{"compound": "the reaction N2H4* → NH2NH* + H* on Ru(0001) precovered with 1.9 (Cp) per nm²", "system": "1.59 nm² cell", "method": "optB88-vdW//rev-vdW-DF2", "remark": "the same calculation in rev-vdW-DF2 missed its lab check on clean surfaces' barriers; the clean surface's cell may differ in width", "energy of the transition state less that on the clean surface, both relative to the gas [eV]": 0.39}
{"compound": "decomposition of surface-bound SiH4 to surface-bound SiH3 and H on Mo(110) with 10.7 coadsorbed O atoms per nm²", "system": "surface cell area 1.12 nm²", "method": "RPBE//rev-vdW-DF2", "remark": "the layer has a lower arrangement that the search missed; it binds differently on the clean surface; the clean surface's value is doubtful", "energy of the transition state less that on the clean surface, both relative to the gas [eV]": 2.42}